DFT results

At the DFT-r2SCAN level, BaAgSb in P-6m2, no. 187 (remark: without LO-TO splitting) shows a top zone-centre optical mode of 147 cm-1.